Computed values

SrZrAs$_2$O$_8$ (C2/m, No. 12); PBEsol; compression modulus 53 GPa
Zr$_4$NiCu (P4/mcc, No. 124); PBEsol; compression modulus 123 GPa
ZrPd$_2$O$_6$ (P-31m, No. 162); PBEsol; compression modulus 214 GPa
Mn$_2$FePd$_3$Ni$_3$ (R32, No. 155); MACE-MPA-0 (machine-learned potential) (remark: not the ground state); compression modulus 143 GPa
Cd$_2$HgZnS$_4$ (Pm, No. 6); PBEsol; compression modulus 64 GPa
Sc$_5$CoNi$_4$ (P4/mmm, No. 123); PBEsol; compression modulus 121 GPa
Sc3HfO6 (P21/m); PBEsol; compression modulus 202 GPa
MnVSn$_2$Se$_8$ (P-1, No. 2); rVV10 (remark: not the ground state; doubtful: it relaxed to a cell whose proportions differ from the given one's by over 8%); compression modulus 41 GPa